DFT results

Task: estimate the spin-polarised G0W0 from HSE06 (with PBEsol+U's spin-orbit coupling added) result for bunsenite (nickelous oxide) (start: HSE06).
Answer: band gap by G0W0 from HSE06 with spin-orbit coupling 5.00 eV, splitting of the conduction edge between the spins by G0W0 from HSE06 with spin-orbit coupling 0.00 eV and margin from the conduction edge up to the lowest empty d level by G0W0 from HSE06 with spin-orbit coupling 0.55 eV

Task: estimate the spin-polarised G0W0 from HSE06 (with PBE+U's spin-orbit coupling added) result for CrAsO$_{4}$ (chromic arsenate) (I4$_{1}$md, tetragonal) (start: HSE06).
Answer: band gap by G0W0 from HSE06 with spin-orbit coupling 2.59 eV, splitting of the conduction edge between the spins by G0W0 from HSE06 with spin-orbit coupling 0.00 eV and margin from the conduction edge up to the lowest empty d level by G0W0 from HSE06 with spin-orbit coupling 2.43 eV